Simulation summary

Crystal & Case & Functional & Remark & Quadrupole coupling C_Q of ²H [MHz] & Field-gradient asymmetry η \\
\hline
amorphous oxide with a metal composition of In:Ga:Zn = 1:4:1 & H atom (neighbours In at 1.83 Å (which has 4 O); nearest O at 2.66 and 2.69 Å) at interstitial H (charge -1; as H on metal; nearest metals In at 1.8 Å, In at 3.0 Å, Ga at 3.1 Å, Ga at 3.2 Å and Ga at 3.2 Å) & LAK on r²SCAN geometries & such values missed their lab check, which had only other elements; a learned potential made the glass; usually not the lowest form at this charge; includes a lasting rearrangement of the glass & 0.043 & 0.06 \\